{"compound": "C20H10I8O4", "space_group": "P-1, triclinic", "method": "LDA", "volume [Å³/atom]": 15}
{"compound": "BaPbMnO4", "space_group": "I4mm, tetragonal", "method": "MS-PBEl", "hole mass (harmonic mean over directions) [m_e]": 0.782, "largest spin moment on one atom [μB]": 2.636}
{"compound": "VCrCo6", "space_group": "P-6m2, hexagonal", "method": "PBEsol+SOC", "calculated band gap [eV]": 0.0}
{"compound": "AlNF", "space_group": "C2/m, monoclinic", "method": "r²SCAN+rVV10", "remark": "doubtful: the gap is so narrow that the bands may be inverted", "electron effective mass [m_e]": 0.55}